Simulation summary

Pd14GaSn (space group P4/mmm)
functional: r²SCAN
absorption of a small sphere in water (400 to 700 nm): 18 μm²/μm³
absorption of a small sphere in water (700 to 1350 nm): 3.9 μm²/μm³

cubic inverse perovskite Ba3SnN
functional: r²SCAN+rVV10
absorption of a small sphere in water (400 to 700 nm): 15 μm²/μm³
absorption of a small sphere in water (700 to 1350 nm): 13 μm²/μm³

CaMnPdAs2 (space group #119)
functional: r²SCAN
absorption of a small sphere in water (400 to 700 nm): 16 μm²/μm³
absorption of a small sphere in water (700 to 1350 nm): 7.1 μm²/μm³

Y4AgSe3 (space group Cmmm)
functional: r²SCAN
absorption of a small sphere in water (400 to 700 nm): 30 μm²/μm³
absorption of a small sphere in water (700 to 1350 nm): 9.8 μm²/μm³

LaPdAl2 (space group #63)
functional: r²SCAN
absorption of a small sphere in water (400 to 700 nm): 21 μm²/μm³
absorption of a small sphere in water (700 to 1350 nm): 5.2 μm²/μm³

Mg2PdAgAu4 (space group P4/mmm)
functional: r²SCAN
absorption of a small sphere in water (400 to 700 nm): 24 μm²/μm³
absorption of a small sphere in water (700 to 1350 nm): 2.6 μm²/μm³

Mn2MoAl (space group #123)
functional: r²SCAN
absorption of a small sphere in water (400 to 700 nm): 9.7 μm²/μm³
absorption of a small sphere in water (700 to 1350 nm): 5.2 μm²/μm³

Sr2ZnGe2Si (space group #194)
functional: r²SCAN
absorption of a small sphere in water (400 to 700 nm): 11 μm²/μm³
absorption of a small sphere in water (700 to 1350 nm): 2.0 μm²/μm³

Ag3GaAl (space group Cmcm)
functional: r²SCAN
absorption of a small sphere in water (400 to 700 nm): 12 μm²/μm³
absorption of a small sphere in water (700 to 1350 nm): 2.6 μm²/μm³

Ni4Rh3Cu (space group #139)
functional: r²SCAN
absorption of a small sphere in water (400 to 700 nm): 11 μm²/μm³
absorption of a small sphere in water (700 to 1350 nm): 2.5 μm²/μm³

NbW2Mo (space group #216)
functional: r²SCAN
absorption of a small sphere in water (400 to 700 nm): 11 μm²/μm³
absorption of a small sphere in water (700 to 1350 nm): 4.0 μm²/μm³

Pd3Zn5 (space group #69)
functional: r²SCAN
absorption of a small sphere in water (400 to 700 nm): 26 μm²/μm³
absorption of a small sphere in water (700 to 1350 nm): 3.0 μm²/μm³

Sc6AlP2Se3 (space group C2/m)
functional: r²SCAN
absorption of a small sphere in water (400 to 700 nm): 19 μm²/μm³
absorption of a small sphere in water (700 to 1350 nm): 9.1 μm²/μm³

B19 AuCd
functional: r²SCAN
absorption of a small sphere in water (400 to 700 nm): 11 μm²/μm³
absorption of a small sphere in water (700 to 1350 nm): 2.2 μm²/μm³

La3Pd7As4 (space group C2/m)
functional: r²SCAN
absorption of a small sphere in water (400 to 700 nm): 14 μm²/μm³
absorption of a small sphere in water (700 to 1350 nm): 5.7 μm²/μm³

MoNiP8 (space group P-31c)
functional: r²SCAN
absorption of a small sphere in water (400 to 700 nm): 9.5 μm²/μm³
absorption of a small sphere in water (700 to 1350 nm): 3.3 μm²/μm³

HfTaN (space group #129)
functional: r²SCAN
absorption of a small sphere in water (400 to 700 nm): 23 μm²/μm³
absorption of a small sphere in water (700 to 1350 nm): 5.7 μm²/μm³

MgAuZn (space group #189)
functional: r²SCAN
absorption of a small sphere in water (400 to 700 nm): 9.0 μm²/μm³
absorption of a small sphere in water (700 to 1350 nm): 1.7 μm²/μm³

Cu6ZnIn (space group #187)
functional: r²SCAN
absorption of a small sphere in water (400 to 700 nm): 28 μm²/μm³
absorption of a small sphere in water (700 to 1350 nm): 1.4 μm²/μm³

ZrPt2Zn3 (space group #191)
functional: r²SCAN
absorption of a small sphere in water (400 to 700 nm): 18 μm²/μm³
absorption of a small sphere in water (700 to 1350 nm): 4.0 μm²/μm³

NiAs-type NiTe (space group P63/mmc)
functional: r²SCAN
absorption of a small sphere in water (400 to 700 nm): 26 μm²/μm³
absorption of a small sphere in water (700 to 1350 nm): 4.2 μm²/μm³

LaRhPdSb2 (space group #129)
functional: r²SCAN
absorption of a small sphere in water (400 to 700 nm): 18 μm²/μm³
absorption of a small sphere in water (700 to 1350 nm): 8.9 μm²/μm³

Zr8C3N2 (space group #12)
functional: r²SCAN
absorption of a small sphere in water (400 to 700 nm): 18 μm²/μm³
absorption of a small sphere in water (700 to 1350 nm): 5.6 μm²/μm³

CaMgPd2 (space group #123)
functional: r²SCAN
absorption of a small sphere in water (400 to 700 nm): 33 μm²/μm³
absorption of a small sphere in water (700 to 1350 nm): 3.4 μm²/μm³